According to PBE0@PBE, the yttrium silver telluride YAgTe₂ [P4̄2₁m] (+2% uniaxial strain along [110], other dimensions held) has a theoretical band gap of 2.3 eV. At the HSE06@PBE level, Ge3N4 [I-43d] shows a theoretical band gap of 3.3 eV. At the HSEsol level, Sn₉Si₃O₁₆ [C222] (+3% biaxial strain in the (001) plane) shows a theoretical band gap of 2.4 eV. At the PBE0 level, AlBN2 [P-6m2] shows a theoretical band gap of 4.3 eV. According to HSEsol, GeF4 [I4/mmm] has a theoretical band gap of 5.9 eV. According to DFT-r2SCAN, Ni₇AuIn₄ intermetallic [P6̄m2] has a theoretical band gap of 0.0 eV. At the DFT-PBE level, MnFe₂CoNi₂ intermetallic [P2/m] (+1.6% uniaxial strain along [010], other dimensions held) shows a theoretical band gap of 0.0 eV. According to DFT-r2SCAN, the hafnium tungsten oxide HfWO₅ [Pm] has a theoretical band gap of 0.8 eV.